First-principles data

Within r²SCAN+D4, YSc$_{3}$Hf$_{5}$Ge$_{8}$Se$_{24}$ [Cm] is found to have a bulk modulus of 31 GPa.